Crystal, Symmetry, System, Method, Average nearest-neighbor distance ⟨dNN⟩ [Å], Average nearest-neighbor distance at the 12-coordinate Tl site [Å]
RbTlI2O6, Pm, on the lattice of KRbI2O6, HSE06 hybrid DFT, 2.041, 3.259